Computed values

At the r²SCAN+rVV10 level, a sheet of NbF4 (space group I4/mmm) (3 layers) shows a work function Φ of 5.2 eV. At the HSE06 level, the (100) surface of Pd4Ag3Ga (space group I4/mmm) (10.4 Å film) shows a work function Φ of 4.6 eV. According to HSE06, the (11-20) surface of CaNbO3 (space group R3c) (5.6 Å film) has a work function Φ of 2.7 eV. At the r²SCAN+rVV10 level, the (010) facet of Ti$_3$Ir$_2$NiIn$_2$Al (space group Amm2) (12.6 Å slab) shows a work function Φ of 4.5 eV. At the PBEsol level, a (10-10) film of CaBi (about 13 Å thick, with Mg for the outermost Ca) shows a work function Φ of 4.3 eV. According to r²SCAN, the (100) facet of Mn$_2$FeCo (space group I-4m2) (3.5 Å slab) has a work function Φ of 3.6 eV. According to PBEsol, the (10-11) facet of Pt$_2$Au$_3$ (space group R-3m) (9.8 Å slab) has a work function Φ of 5.5 eV. According to HISS, the (100) surface of ZrGaSe (space group P4/nmm) (3.7 Å film) has a work function Φ of 4.6 eV. According to MVS, the (101) facet of SrRhGa (space group P4/nmm) (11.2 Å slab) has a work function Φ of 3.8 eV. According to r²SCAN, a (110)-oriented slab of TiNbVIr (thickness ≈ 13 Å, Pt substituted for the outermost Ir) has a work function Φ of 4.4 eV. At the r²SCAN level, the (11-20) surface of HfZrNb2N4 (space group P3m1) (7.6 Å film) shows a work function Φ of 3.9 eV. At the r²SCAN level, the (111) facet of Zr$_3$Sn (space group Pm-3m) (12.7 Å slab) shows a work function Φ of 4.1 eV. At the HSE06 level, the (11-20) facet of BaRh$_2$Sb (space group R-3m) (4.5 Å slab) shows a work function Φ of 3.5 eV. At the HSE06 level, a (101) film of Sr6Sb3O2 (about 15 Å thick (on the ordered crystal's own axes)) shows a work function Φ of 3.2 eV. According to HSE06, the (11-20) facet of CaLaRh$_4$In$_2$ (space group P-6m2) (4.5 Å slab) has a work function Φ of 3.4 eV. According to r²SCAN, a (101)-oriented slab of Sc$_3$Ru$_2$Pt (~12 Å thick ({310} of the parent cubic lattice)) has a work function Φ of 3.3 eV.